* CaCu8Zn4 in I4/mmm: r²SCAN states at the Fermi level 0.34 per eV per atom
* Sc3Te2Se2 in C2/m: r2SCAN+rVV10 formation energy -1.7 eV/atom
* Bi3Rh4La2Sb in P-4m2: r²SCAN states at the Fermi level per eV per atom of its element (La 5d) 0.66, states at the Fermi level per eV per atom of its element (La 4f) 0.11, states at the Fermi level per eV per atom of its element (Rh 4d) 0.58, states at the Fermi level per eV per atom of its element (Bi 6s) 0.039, states at the Fermi level per eV per atom of its element (Bi 6p) 0.34, states at the Fermi level per eV per atom of its element (Sb 5s) 0.053
* Ce5Fe2B6 in R-3m: r²SCAN nearest neighbours (B–B) 1.77 Å, nearest neighbours (Fe–B) 2.14 Å, nearest neighbours (Ce–B) 2.72 Å, nearest neighbours (Ce–Fe) 2.94 Å
* InIrZr6 in R-3: r²SCAN colour CIELAB (L*) 81, colour CIELAB (a*) 0.00, colour CIELAB (b*) 6, colour CIELAB (C*) 6
* Fe4MnTa in F-43m: r²SCAN interband ε2 (3 eV) 15, interband ε2 (5 eV) 11
* AgPd4Rh in Fddd: r²SCAN mean Bader charge (Rh) 0.10 e, mean Bader charge (Pd) -0.06 e, mean Bader charge (Ag) 0.14 e
* AuFe4Zr in F-43m: r2SCAN with spin–orbit coupling orbital moments (spins along a, Zr) -0.026 μB, orbital moments (spins along a, Fe) 0.040 μB, orbital moments (spins along a, Au) 0.048 μB